Computed values

YAl₃N₄ (Cmmm, No. 65) by PET-OMat-S (machine-learned potential) -> volume 10 Å³/atom
ThCu₂, film, in (101̄1) orientation,, thickness ≈ 10 Å, Zn substituted for the outermost Cu by GGA-PBEsol -> density of states within about 0.2 eV of the Fermi level 0.774 states/eV per atom
InSb, film, in (110) orientation,, ≈12-Å-thick layer by r2SCAN meta-GGA -> ionization energy 4.7 eV
ZrNbCN (R3m, No. 160) by GGA-PBE -> density of states within about 0.4 eV of the Fermi level 0.328 states/eV per atom
akimotoite (MgSiO₃) (R3̄, No. 148), (101̄1) slab, slab thickness = 3.9 Å by GGA-PBE -> calculated smallest direct gap 2.961 eV; vs experimental value: bulk MgSiO3 (enstatite, Pbca): band gap = 8.8 eV (300 K, normal-incidence specular reflectance)
CaB₃C₃ (R3m, No. 160), neutral vacancy on the B sublattice, calculated in a cell of 28 atoms by GGA-PBEsol -> density of states within about 0.4 eV of the Fermi level 0.196 states/eV per atom
Ba₂ZrSnO₆ (Fm3̄m, No. 225), neutral vacancy on the O sublattice, 40-site supercell, all Δμ = 0 relative to the elemental phases by r2SCAN meta-GGA -> formation energy 5.1 eV
Pb3GeSi3C5 (P3m1), Sb substituting for Pb (site 1 of 3), 1 in 9 by PBE+D3(BJ) -> calculated gap between filled and empty levels 0.000 eV